a free-standing (110) film of 6 cation layers cut from tetragonal (P42/nmc) Hf0.5Zr0.5O2, indexed on a 3.6 × 3.6 × 5.2 Å cell, Hf and Zr in alternate planes, 2×1 cell, bare, held to its symmetry
functional: r²SCAN+rVV10
remark: not checked against measurements; keeps its phase only while its symmetry is held
layer-averaged bond length for cation layer 1 (layer 1 outermost, both faces averaged): 2.078 Å
layer-averaged bond length for cation layer 2 (layer 1 outermost, both faces averaged): 2.146 Å
layer-averaged bond length for cation layer 3 (layer 1 outermost, both faces averaged): 2.149 Å

substrate-free HfO2 film 8 cation layers thick, cut parallel to the (-101) plane of the monoclinic P21/c crystal, surface loading of 3 NH3 for every 35 Å² of each face
functional: r²SCAN+rVV10
remark: not checked against measurements; some molecules are loosely bound and turn easily; sensitive to the arrangement of H
average bond length in cation layer 1 from the surface with the higher vacuum level: 2.127 Å
average bond length in cation layer 2 from the surface with the higher vacuum level: 2.125 Å
average bond length in cation layer 3 from the surface with the higher vacuum level: 2.126 Å
average bond length in cation layer 4 from the surface with the higher vacuum level: 2.125 Å
average bond length in cation layer 5 from the surface with the higher vacuum level: 2.125 Å
average bond length in cation layer 6 from the surface with the higher vacuum level: 2.126 Å

a free-standing (111) film of 3 cation layers cut from polar orthorhombic (Pca21) ZrO2, polar axis c, with 1 × (F⁻ added on the positive face and O replaced by F on the negative face) per 46 Å² cell
functional: r²SCAN+rVV10
remark: not checked against measurements
mean bond length in cation plane 1 from the P+ surface: 2.129 Å
mean bond length in cation plane 2 from the P+ surface: 2.146 Å
mean bond length in cation plane 3 from the P+ surface: 2.122 Å

(100)-cut slab of θ-Al2O3 (C2/m) with 3 cationic layers and vacuum on both sides, indices defined for lattice constants 11.8, 2.9, 5.6 Å, nothing adsorbed
functional: r²SCAN+rVV10
remark: not checked against measurements
average bond length in cation layer 1 from the surface with the higher vacuum level: 1.831 Å
average bond length in cation layer 2 from the surface with the higher vacuum level: 1.846 Å
average bond length in cation layer 3 from the surface with the higher vacuum level: 1.840 Å

(100)-cut slab of B1-MgO (Fm-3m) with 8 cationic layers and vacuum on both sides, 2×2 cell, with 2 × (O replaced by 2 F) on each face per 35 Å² cell
functional: r²SCAN+rVV10
remark: not checked against measurements
layer-averaged bond length for cation layer 1 (layer 1 outermost, both faces averaged): 1.931 Å
layer-averaged bond length for cation layer 2 (layer 1 outermost, both faces averaged): 2.103 Å
layer-averaged bond length for cation layer 3 (layer 1 outermost, both faces averaged): 2.095 Å
layer-averaged bond length for cation layer 4 (layer 1 outermost, both faces averaged): 2.094 Å

substrate-free TiO2 film (tetragonal rutile, P42/mnm) with (100) orientation and 6 layers of cations, 2×2 cell, with 1 × (O replaced by 2 F) on each face per 54 Å² cell
functional: r²SCAN+rVV10
remark: not checked against measurements
average bond length in cation layer 1 from the surface with the higher vacuum level: 1.874 Å
average bond length in cation layer 2 from the surface with the higher vacuum level: 1.938 Å
average bond length in cation layer 3 from the surface with the higher vacuum level: 1.950 Å
average bond length in cation layer 4 from the surface with the higher vacuum level: 1.950 Å
average bond length in cation layer 5 from the surface with the higher vacuum level: 1.938 Å
average bond length in cation layer 6 from the surface with the higher vacuum level: 1.873 Å